| compound | space group | method | remark | result |
|---|---|---|---|---|
| Eu(OH)At | #62 | r2SCAN meta-GGA | - | volume 22.9 Å³ per atom |
| C16H10F4I2N6O2 | P-1 | r2SCAN+rVV10 | - | energy above hull 314 meV/atom; cohesive energy 4.96 eV/atom; density 2.35 g/cm³; formation energy with spin-orbit coupling -0.267 eV/atom |
| AgCuPu2O8 | #2 | r2SCAN+U | - | mean Bader basin volume (Ag) 14.7 Å³; mean Bader basin volume (Cu) 9.7 Å³; mean Bader basin volume (Pu) 14.4 Å³; mean Bader basin volume (O) 12.8 Å³ |
| SrLaAgTe2Se | #63 | r2SCAN+rVV10 | - | energy above hull 32 meV/atom; cohesive energy 4.44 eV/atom; density 6.09 g/cm³; formation energy with spin-orbit coupling -1.589 eV/atom |
| HfRhPtIn | #119 | r2SCAN meta-GGA | - | plasma frequency 2.27 eV; rms Fermi velocity 4.26 ×10⁵ m/s; resistivity times mean free path 44.5 ×10⁻¹⁶ Ω m²; lowest plasma frequency 1.94 eV; highest plasma frequency 2.82 eV; resistivity times mean free path along best axis 31.1 ×10⁻¹⁶ Ω m² |
| FrOsF6 | #148 | r2SCAN meta-GGA | - | electrons per atom (filled shells, Os 5d) 5.0; band centre from the valence band top (filled shells, Os 5d) -4.26 eV; electrons per atom (filled shells, F 2p) 5.5; band centre from the valence band top (filled shells, F 2p) -3.85 eV |
| Rb3Ce2BiSe6 | #12 | r2SCAN+rVV10 | - | bulk over shear modulus 1.76; longitudinal sound speed 3.55 km/s; transverse sound speed 2.02 km/s; mean sound speed 2.24 km/s; Debye temperature 209 K; minimum lattice thermal conductivity 0.41 W/(m K) |
| Ta4Nb5W | P4/mmm | r2SCAN meta-GGA | - | absorption of a small sphere in water (400 to 700 nm) 14 μm²/μm³; absorption of a small sphere in water (700 to 1350 nm) 5.2 μm²/μm³ |
| CuSbSe2 | Pm | r2SCAN+rVV10 | - | field gradient Vzz (Cu) 8.13 ×10²¹ V/m²; field gradient's asymmetry (Cu) 0.29; quadrupole coupling size (Cu) 43.2 MHz; highest NQR line (Cu) 21.9 MHz; field gradient Vzz (Sb) -20.8 ×10²¹ V/m²; field gradient's asymmetry (Sb) 0.25 |
| Cs2AgPdCl5 | #123 | r2SCAN+rVV10 | - | formation energy -1.49 eV per atom |
| LuPtAs | #194 | r2SCAN meta-GGA | - | colour CIELAB (L*) 71; colour CIELAB (a*) 6; colour CIELAB (b*) 3; colour CIELAB (C*) 7 |
| Pt9In2Sb | #123 | r2SCAN meta-GGA | - | electrons per atom (filled shells, Pt 5d) 9.0; band centre from the Fermi level (filled shells, Pt 5d) -3.28 eV; electrons per atom (filled shells, In 5s) 1.2; band centre from the Fermi level (filled shells, In 5s) -6.36 eV; electrons per atom (filled shells, In 5p) 2.0; band centre from the Fermi level (filled shells, In 5p) -4.82 eV |
| BaRhIrSb2 | #119 | r2SCAN+rVV10 | - | plasma frequency 3.91 eV; rms Fermi velocity 5.39 ×10⁵ m/s; resistivity times mean free path 18.3 ×10⁻¹⁶ Ω m²; lowest plasma frequency 3.72 eV; highest plasma frequency 4.27 eV; resistivity times mean free path along best axis 16.3 ×10⁻¹⁶ Ω m² |
| Cs3PaU2As6 | #12 | r2SCAN+rVV10 | - | electrons per atom (filled shells, U 5f) 2.8; band centre from the valence band top (filled shells, U 5f) -0.52 eV; electrons per atom (filled shells, As 4s) 1.5; band centre from the valence band top (filled shells, As 4s) -9.36 eV; electrons per atom (filled shells, As 4p) 3.7; band centre from the valence band top (filled shells, As 4p) -1.34 eV |
| SrRh5As2 | #71 | r2SCAN meta-GGA | - | bulk modulus 154 GPa |
| Rh3Se4 | #2 | r2SCAN meta-GGA | - | nearest neighbours (Rh–Se) 2.42 Å |
| SrMgZnSn2 | #119 | r2SCAN meta-GGA | - | resistivity times mean free path along worst axis 42.3 ×10⁻¹⁶ Ω m² |
| HfTi2Ni3PdAs4 | Pm | r2SCAN meta-GGA | - | formation energy -0.76 eV per atom |
| Sc4GaBiN | #63 | r2SCAN meta-GGA | - | mean Bader basin volume (Sc) 12.2 Å³; mean Bader basin volume (Ga) 36.3 Å³; mean Bader basin volume (Bi) 40.2 Å³; mean Bader basin volume (N) 14.1 Å³ |
| Na3Sr2OsO6 | C2/m | r2SCAN meta-GGA | - | mean spins with what they induce (Os) 3 μB |
| CaYPd | #12 | r2SCAN meta-GGA | metallic, and in good metals electrons carry most of the heat | bulk over shear modulus 3.38; longitudinal sound speed 3.91 km/s; transverse sound speed 1.80 km/s; mean sound speed 2.03 km/s; Debye temperature 195 K; minimum lattice thermal conductivity 0.44 W/(m K) |
| La2Co2Sn | #65 | r2SCAN meta-GGA | - | electrons per atom (filled shells, Sn 5s) 1.4; band centre from the Fermi level (filled shells, Sn 5s) -7.19 eV; electrons per atom (filled shells, Sn 5p) 2.9; band centre from the Fermi level (filled shells, Sn 5p) -1.85 eV |
| ScWN3 | #11 | r2SCAN shifted to the HSE06 gap | - | refractive index at 589 nm (at 9° from c) 2.80; refractive index at 589 nm (nearly perpendicular to the bc plane) 3.11; refractive index at 589 nm (along b) 3.24 |
| Y8GeP3Te3 | #166 | r2SCAN+rVV10 | - | electrons per atom (filled shells, Y 4d) 2.1; electrons per atom (filled shells, Ge 4s) 1.4; band centre from the Fermi level (filled shells, Ge 4s) -8.28 eV; electrons per atom (filled shells, Ge 4p) 3.3; band centre from the Fermi level (filled shells, Ge 4p) -1.79 eV; electrons per atom (filled shells, P 3p) 4.0 |